DFT results

Crystal	Case	Theory	Distance from the Mg solute to the nearest Ru atom [Å]	q_Bader of the Mg solute [e]	Voronoi volume V_V of solute Mg [Å³]
Mg at the (21-31) twin boundary in hcp Ru	most stable site, solute coverage of 1 atom per 0.93 nm²	r²SCAN	2.63	1.59	15.7